Simulation summary

1. HfTi2Rh3 [P4/mmm]: r2SCAN R at λ = 450 nm 46 %, R at λ = 550 nm 49 %, R at λ = 633 nm 52 %, R at λ = 650 nm 53 %
2. Pd2Ge [P4/nmm, no. 129]: r2SCAN elastic stiffness constant C11 193 GPa, elastic stiffness constant C12 143 GPa, elastic stiffness constant C13 121 GPa, elastic stiffness constant C33 295 GPa, elastic stiffness constant C44 33.4 GPa, elastic stiffness constant C66 70.2 GPa
3. Hg7P6Br4 [P2_1/c, no. 14]: r2SCAN convex hull distance ΔE_hull 0.0 meV/atom, E_coh 1.99 eV atom⁻¹, mass per unit volume 7.20 g/cm³, E_form (SOC) -0.307 eV atom⁻¹
4. CuInGa4Se8 [P-42m, no. 111]: r2SCAN+rVV10 shifted to the HSE06 gap refractive index in the long-wavelength limit 2.73, ε_∞ 7.46, refractive index n (λ = 589 nm) 3.01, static electronic birefringence 0.062, Δn at 589 nm 0.163, lowest photon energy with direct absorption coefficient α_dir ≥ 1 μm⁻¹ 1.54 eV
5. Cs2SnF6 [P-3m1]: HSE06 theoretical E_g (direct) 8.05 eV, theoretical SOC-corrected band gap 8.00 eV, theoretical smallest direct gap including spin–orbit coupling (SOC) 8.00 eV
6. HgZnSe2 [P-4m2, no. 115]: r2SCAN+SOC spin splitting of the valence band 0.00 meV, SOC-induced conduction-band spin splitting 0.00 meV, CB spin-splitting coefficient α 0.14 eV Å
7. Mg16Al12S [R3m, no. 160]: r2SCAN EFG tensor eigenvalue V_zz for S -1.55 ×10²¹ V/m², S quadrupolar asymmetry parameter η_Q 0.00, S quadrupolar coupling magnitude 2.60 MHz, max. NQR freq. (S) 1.30 MHz
8. Rb4AuHBr2 [P2/m, no. 10]: r2SCAN+rVV10 convex hull distance ΔE_hull 58 meV/atom, E_coh 2.62 eV atom⁻¹, mass per unit volume 3.87 g/cm³, E_form (SOC) -1.051 eV atom⁻¹